formula & case & theory & remark & result \\
\hline
silicon vacancy with 2 added hydrogen atoms near the interface of HfSiO$_{4}$ on silicon(001) & in the silicon, 3.1 Å away from interface 1 with HfSiO$_{4}$, top (001) face & r2SCAN & one site in one model; one charge is only metastable; the same calculation in HSE06 missed its lab check & E$_{t}$ − E$_{v}$ (+2/+1), Si -0.22 eV; E$_{t}$ − E$_{v}$ (-1/-2), Si 1.20 eV \\
an O vacancy with added N near the interface of SiO2 on Si(001) (model 3) & 0.3 Å into the Si from interface 1 & HISS & one site in one model; a metastable level in HSE06; includes a wider rearrangement of the stack; its depth differs with its charge; the same calculation in HSE06 missed its lab check & E$_{t}$ − E$_{v}$ (+1/0), Si 0.99 eV \\
F_i in the interfacial region of Si$_{4}$O$_{5}$N$_{2}$ on Si(001) & host a-Si$_{4}$O$_{5}$N$_{2}$, depth from interface 2: 0.6 Å, bonded neighbors: 1 Si at q = +1, 1 Si at q = -1 & TASK & one site in one model; includes a wider rearrangement of the stack; its rebonding leaves an atom further out short of a bond; the same calculation in HSE06 missed its lab check & E$_{t}$ − E$_{v}$ (+1/0), Si 0.30 eV \\